[PBE0] GaAl3PSb2As (space group Pm, no. 6) (remark: doubtful: it includes the strain energy of another functional's geometry): GaAl3PAs3–GaAl3PSb3 mixing energy (Pm endmembers as reference) = 4.552 meV/atom